Task: estimate the vdW-DF3-opt2 result for Hf5Ti2C7 (space group P-1).
Answer: electronic density of states near the Fermi level (within about 0.4 eV) 0.156 states/eV per atom

Task: estimate the HSE06 result for rhombohedral ZnAlSbTe (space group No. 160).
Answer: formation energy -0.44 eV/atom

Task: estimate the PBEsol result for TiCo2Al3 (space group P4/mmm) (remark: without LO-TO splitting).
Answer: top zone-centre optical mode 399 cm⁻¹

Task: estimate the MACE-MPA-0 (machine-learned potential) result for the (100) surface of orthorhombic CoGa2Al6 (space group No. 71) (8.2 Å film).
Answer: E_surf 1.03 J m⁻²

Q: What does PBEsol give for Eu substituting for Sr in SrZn2Al6 (space group P4/mmm) (1 in 4)?
A: The lattice constant a is 4.084 Å, the lattice constant c is 9.798 Å, the average of the 16 shortest interatomic distances from the doping site is 3.327 Å and the ΔV_atom/V_atom is -0.780 %.

Task: estimate the PBEsol result for Sb_{Ni} (site 1 of 2) in tetragonal Ni3GeS4 (space group No. 121) (1 in 12).
Answer: lattice constant a 5.110 Å, lattice constant c 10.41 Å, average of the 4 shortest interatomic distances from the doping site 2.589 Å and ΔV_atom/V_atom 4.120 %

Task: estimate the r2SCAN+rVV10 result for Li_{Mn} in tetragonal Mn2Co5Ni (space group No. 139) (1 in 8).
Answer: electronic density of states near the Fermi level (within about 0.4 eV) 0.847 states/eV per atom, spin polarisation in the vicinity of the Fermi level -59.54 %, net spin magnetic moment per cell 62.81 Bohr magnetons and largest local spin magnetic moment μ_spin 3.515 Bohr magnetons

Q: What does vdW-DF3-opt1 give for the (100) surface of monoclinic SiSn (space group No. 5) (13.2 Å film, hydrogen-capped)?
A: The E_vac − E_VBM is 4.80 eV.

Q: What does r2SCAN+SOC give for the (010) surface of orthorhombic Sr2CaAu (space group No. 62) (15.5 Å film)?
A: The electronic density of states near the Fermi level (within about 0.2 eV) is 0.895 states/eV per atom.

Task: estimate the PBEsol result for the (100) surface of orthorhombic Pd3In (space group No. 59) (4.6 Å film).
Answer: electronic density of states near the Fermi level (within about 0.2 eV) 0.656 states/eV per atom

Q: What does HSE06 give for the (100) surface of tetragonal Cs3PtO4 (space group No. 139) (10.1 Å film) (remark: doubtful: the cells may be in different spin or electronic states, so their differences needn't come from the stated change)?
A: The electronic density of states near the Fermi level (within about 0.2 eV) is 0.603 states/eV per atom.

Q: What does HISS+SOC give for a slab model of the (100) surface of Ca6GaAl (about 13 Å thick ({110} on the underlying tetragonal axes), with Zn for the outermost Al)?
A: The theoretical VBM–CBM gap is 0.00 eV.

Q: What does MACE-MPA-0 (machine-learned potential) give for monoclinic MgCd3Zn2Se6 (space group No. 8)?
A: The mean atomic volume is 27.5 Å^3/atom.

Task: estimate the PBEsol result for the (10-10) surface of Ca2Au6Sb (space group P-3m1) (16.5 Å film).
Answer: E_surf 0.93 J m⁻²

Task: estimate the r2SCAN result for the (001) surface of scheelite-type EuVO4 (5.7 Å film).
Answer: E_vac − E_VBM 7.20 eV

Q: What does WC give for the (110) surface of orthorhombic Cu2ZnGeS2Se2 (space group No. 31) (10.0 Å film)?
A: The E_vac − E_VBM is 5.14 eV.

Q: What does r2SCAN give for trigonal RuIr (space group No. 164)?
A: The lattice constant a is 2.724 Å, the lattice constant c is 8.679 Å, the volumetric mass density is 17.47 g/cm^3, the mean NN distance is 2.641 Å and the shortest interatomic distance is 2.607 Å.

Task: estimate the r2SCAN+SOC result for the (100) surface of WRh3 (space group I4/mmm) (9.5 Å film) (remark: doubtful: it includes the strain energy of another functional's geometry).
Answer: E_surf 2.95 J m⁻²

Task: estimate the MACE-MPA-0 (machine-learned potential) result for neutral V_{Zn} in tetragonal TaCu3Zn2 (space group No. 123) (24-atom cell, from the pure elements).
Answer: formation enthalpy 1.18 eV

Task: estimate the HSE06 result for the (110) surface of MgZr2Rh (space group P4mm) (6.8 Å film).
Answer: electronic density of states near the Fermi level (within about 0.2 eV) 0.496 states/eV per atom

Q: What does HSE06 give for neutral Ge_{Pt} in cubic IrPtGe (space group No. 216) (24-atom cell, from the pure elements) (remark: doubtful: it includes the strain energy of another functional's geometry)?
A: The formation enthalpy is 1.93 eV.

Q: What does PBEsol give for Ti3Ni2Zn (space group P4/mmm)?
A: The mean atomic volume is 13.7 Å^3/atom.

Q: What does r2SCAN-L give for triclinic KCl3 (space group No. 2)?
A: The theoretical widest DOS gap near the Fermi level E_F is 2.443 eV and the theoretical gap between the highest occupied and lowest unoccupied levels is 2.443 eV.

Measurements on Sn (β, tetragonal, I41/amd) find a work function of 4.38 eV (photoelectric).
Q: What does HSE06 give for the (0001) surface of hcp Sn (space group No. 194) (21.3 Å film)?
A: The workfunction is 3.94 eV.

Task: estimate the HSE06 result for Ni_{Sn} in tetragonal Cu2ZnSnS4 (space group No. 82) (1 in 5).
Answer: theoretical widest DOS gap near the Fermi level E_F 0.571 eV, theoretical gap between the highest occupied and lowest unoccupied levels 0.000 eV, net spin magnetic moment per cell 2 Bohr magnetons and largest local spin magnetic moment μ_spin 1.581 Bohr magnetons

Q: What does SevenNet-0 (machine-learned potential) give for AgSbH5F (space group I4mm)?
A: The mean atomic volume is 12.9 Å^3/atom.

Task: estimate the MS1 result for K substituting for Sr (8-fold site) in Sr3IrO6 (space group P21/c) (1 in 12) (remark: not the ground state).
Answer: theoretical gap between the highest occupied and lowest unoccupied levels 0.000 eV

Q: What does HSE06 give for Cs4BeP2 (space group R-3m)?
A: The theoretical widest DOS gap near the Fermi level E_F is 1.704 eV and the theoretical gap between the highest occupied and lowest unoccupied levels is 1.704 eV.

Task: estimate the PBEsol0 result for neutral v_{O} (4-fold site) in rhombohedral KVS2O8 (space group No. 148) (36-atom cell) (remark: doubtful).
Answer: theoretical widest DOS gap near the Fermi level E_F 3.918 eV

Task: estimate the LDA result for neutral P_{i} in monoclinic In4N3P (space group No. 6) (32-atom cell, from the pure elements) (remark: doubtful: it includes the strain energy of another functional's geometry).
Answer: formation enthalpy 1.92 eV

Task: estimate the r2SCAN result for a neutral Nb vacancy in Nb2VSi2 (space group P4/mbm) (30-atom cell, from the pure elements).
Answer: formation enthalpy 2.93 eV

Task: estimate the PBEsol result for tetragonal MoFe2Pt3 (space group No. 123).
Answer: mean atomic volume 13.9 Å^3/atom